| formula | symmetry | system | method | volume [Å³ per atom] |
|---|---|---|---|---|
| Al6Ga2N6AsP | Cm | under uniaxial strain of +1% in the [100] direction | r²SCAN | 13.0 |